| Compound | Case | Method | Remark | Result |
|---|---|---|---|---|
| substitutional Ge on the Si site near the Si3N4 surface covered with SiO2 | layer: amorphous SiO2, distance from interface 2: 0.9 Å, bonded atoms: 1 N + 3 O | HISS | one site in one model; the same calculation in HSE06 missed its lab check | effective correlation energy U (negative for negative-U behavior), charge state -1 -0.28 eV |
| etch reaction of GeH(GeH3)2-GeH3 with NH4⁺/HF2⁻ (germanium cluster model, Ge-Ge bond breaking, aqueous) | 1 M pre-complexed etchant, +3 explicit H2O, direct reaction, no adduct formed | r2SCAN-D4/SMD//B3LYP-D4 | this method missed its lab check; the change with temperature is unreliable; rough, as its top isn't a saddle; ωB97M-V's barriers for Ge and SiGe are far above those from measured etch rates | log10 of the Eyring rate constant per bond (s⁻¹) at 80 °C and 1 M preassociated etchant -11.8 |
| F⁻-induced Si–O bond scission in the SiO2 model cluster SiF3-OSiH3 in water | with 4 extra explicit water molecules and 1 M etchant, via an associative route | ωB97M-V/C-PCM//B3LYP-D4 | this method missed its lab check; the change with temperature is unreliable | per-bond log10 TST rate (rate in s⁻¹) for 1 M etchant at T = 80 °C 7.0 |
| gallium zinc oxide (amorphous, 5 Ga per 1 Zn) | O atom (bonded to 3 Ga at 1.87 to 1.94 Å), no defects, quench #7 | r2SCAN with semicore states | such values missed their lab check; a learned potential made the glass | nuclear quadrupole coupling constant C_Q of ¹⁷O 4.91 MHz |
| amorphous In-Ga-Zn-O (In:Ga:Zn = 5:1:6) | Zn atom (bonded to 4 O; to 5 O without the defect; 3.22 Å from the defect) at an O vacancy holding two H (charge +2; as one H on metal and a hydroxyl; the missing O was bonded to 1 In and 2 Zn; nearest metals Zn at 1.9 Å, Zn at 2.0 Å, In at 2.2 Å, Zn at 2.7 Å and Zn at 3.1 Å) | HSE06 on r2SCAN geometries | such values missed their lab check; a learned potential made the glass | C_Q(⁶⁷Zn) -18.1 MHz |
| a shorted capacitor of polar (Pca21) Hf0.5Zr0.5O2 (001) between O-ended RuO2(100) electrodes | 8 cation planes thick, ordered alloy, rutile RuO2 strained to fit the film, abrupt single-domain model, polarization counted from cubic fluorite, with 1/2 O removed for each outermost cation at its top interface, polarized toward the top interface, polarity named as it started | RPBE on r2SCAN+rVV10 geometries | not checked against measurements; the film didn't stay uniform, so its phase and any polarization are only the starting ones; the relaxation didn't fully converge; an electrode reconstructed; an energy is sensitive to spin; the reference film became distorted at an interface; includes any change in the interface's reconstruction | reduction energy of the stoichiometric interface (relative to O2 at 0 K, uncorrected) 2.47 eV per O removed |
| α-cristobalite SiO2(101) with 4.9 single silanols per nm² | etch step (*NH)SiF(CH3)2 + HF(g) + NH3(g) → *NH2 + NH3(g) + SiF2(CH3)2(g) (HF breaking the last Si-N back bond, with NH3 as the proton's relay), 1.63 nm² cell | transition-state theory on HSE06-D3(BJ)//r2SCAN+rVV10 with a ωB97M-V cluster correction | r2SCAN+rVV10 missed its lab check on barriers; a higher saddle may lie on the way; a proton is already shared or passed in the adsorbed state; the products lie above the transition state | log10 of the forward rate constant (s⁻¹) at 25 °C, starting from the adsorbed reactant 3.6; log10 of the forward rate constant (s⁻¹) at 250 °C, starting from the adsorbed reactant 7.9; log10 of the forward rate constant (s⁻¹) at 600 °C, starting from the adsorbed reactant 10.3 |
| bare (0001)-oriented cobalt surface | ordered monolayer of the carboxylic acid C13H10O2 (R-COOH → RCOO* + ½ H2, R = biphenyl-4-yl) | rev-vdW-DF2 | this kind of calculation missed its lab check | optimal packing density among 3.17, 3.81 and 4.76 (lowest energy per molecule) 4.76 molecules/nm² |